compound; case; functional; remark; result
wet-etch step cleaving the Ge-H bond of GeH2(SiH3)-H (SiGe cluster model) with HF2⁻ and NH4⁺ in water; 3 additional explicit water molecules, 1 M preassociated etchant, direct pathway without adduct formation; ωB97M-V/SMD//B3LYP-D4; "this method missed its lab check; ωB97M-V's barriers for Ge and SiGe are far above those from measured etch rates"; "gas-phase electronic part of the Gibbs energy barrier at 25 °C 71.9 kJ/mol; continuum solvation part of the Gibbs energy barrier at 25 °C 10.7 kJ/mol; zero-point part of the Gibbs energy barrier at 25 °C 0.6 kJ/mol; thermal enthalpy part of the Gibbs energy barrier at 25 °C 1.0 kJ/mol; entropic (-TΔS) part of the Gibbs energy barrier at 25 °C 47.2 kJ/mol"
amorphous In-Ga-Zn-O (In:Ga:Zn = 10:1:1); "O atom (bonded to 3 In; 3.04 Å from the defect) at interstitial H (charge -1; as H on metal; nearest metals In at 1.8 Å, Zn at 2.7 Å, In at 2.9 Å, In at 3.3 Å and Ga at 3.3 Å)"; DFT (r2SCAN); "not checked against measurements; a learned potential made the glass; the structure isn't a minimum in HSE06; usually not the lowest form at this charge; without the cell's charged background, about 0.2 eV higher per unit of positive charge; with the core hole its sign may differ"; "initial-state O 1s binding-energy shift (relative to its element's mean in the defect-free film) -0.64 eV; initial-state O 1s binding-energy shift (relative to the same atom without the defect) -0.47 eV"
loss of one H atom from adsorbed CH2C to the surface, forming CHC* and H*, on Al-terminated Ni2Al3(10-11); -; harmonic transition-state theory on optB88-vdW//rev-vdW-DF2; the same calculation in rev-vdW-DF2 missed its lab check on barriers; "log10 of the forward rate constant in s⁻¹ (200 °C) -2.0; log10 of the forward rate constant in s⁻¹ (300 °C) 0.7; log10 of the forward rate constant in s⁻¹ (400 °C) 2.6; log10 of the backward rate constant in s⁻¹ (300 °C, per site at unit coverages) 4.0"
the reaction Ti(N(CH3)2)3(Cp)* → Ti(N(CH3)2)3* + (Cp)* on Si-terminated C54-TiSi2(111) precovered with 17.6 Ti per nm²; 1.82 nm² cell; r2SCAN+rVV10//rev-vdW-DF2; "the same calculation in rev-vdW-DF2 missed its lab check on clean surfaces' barriers; the program warned about an electronic state; it binds differently on the clean surface; the top lies below the separated reactants or products"; energy of the transition state less that on the clean surface, both relative to the gas -3.72 eV
Ge(110) surface with all other surface sites capped by H; reaction Ga(C2H5)3(g) → Ga(C2H5)2* + C2H5* (dissociative adsorption) at two bonded surface atoms (bare Ge and bare Ge), 1.36 nm² slab cell; r2SCAN+rVV10; not checked against measurements; "adsorption energy before reaction (negative if bound) -0.84 eV; reaction energy (from the separated reactants to the product) -2.18 eV"
H2O2* decomposition to 2 OH* on the (111) surface of rhodium already carrying 1.9 cyclopentadienyl (Cp) groups per square nanometer; simulation cell of 1.57 nm² in the surface plane; harmonic transition-state theory on r2SCAN+rVV10//rev-vdW-DF2; "the same calculation in rev-vdW-DF2 missed its lab check on clean surfaces' barriers; any barrier to entering the layer is left out; the slab's lower magnetic state isn't used"; log10 of the reaction probability per collision from the gas (300 °C, if the layer doesn't block it) 0.0
amorphous In-Ga-Zn oxide (In:Ga:Zn = 1:1:2); "Zn atom (neighbours O at 1.90, 1.96 and 2.00 Å; H at 1.64 Å; nearest metal Zn at 2.70 Å; 1.64 Å from the defect) at an O vacancy with one H 3.1 Å away (charge -1; as H on metal; the missing O was bonded to 1 In, 1 Ga and 2 Zn; the metals nearest to the vacant site are In at 1.7 Å, In at 2.1 Å, Zn at 2.2 Å, Ga at 2.7 Å and Zn at 3.2 Å)"; LAK ΔSCF on r2SCAN geometries; "not checked against measurements; a learned potential made the glass; metals trap two of the electrons, and in HSE06 such forms are almost never as stable as charge +1; includes a lasting rearrangement of the glass; without the cell's charged background, about 0.2 eV higher per unit of positive charge"; core-level Zn 2p binding-energy shift (relative to its element's mean in the defect-free film) -0.31 eV
Co(iPr-amd)2 adsorbed on Si-terminated CoSi2(111) precovered with 4.0 CH3 per nm²; 1.49 nm² cell, iPr-amd: N,N'-diisopropylacetamidinate; r2SCAN+rVV10//rev-vdW-DF2; "the same calculation in rev-vdW-DF2 missed its lab check on clean surfaces; may be bound too weakly, as this method favours another spin"; adsorption energy (negative if bound) -0.93 eV